Simulation summary

Q: What does DFT (PBEsol) give for the Mo_n cluster (n = 2) on Si(100)-(2×1) precovered with one NH2 + H pair per dimer, all NH2 on a single side of the dimer row (lowest-energy configuration found, surface reaction allowed) (remark: the same calculation in r2SCAN+rVV10 missed its lab check; may include a change of the surface itself; an atom lies within the surface; it reacts with the surface, and a lower structure may well be missing)?
A: The formation energy per atom relative to the bulk metal is 2.10 eV and the cluster binding energy per atom with respect to atoms in vacuum (> 0 if bound) is 5.02 eV.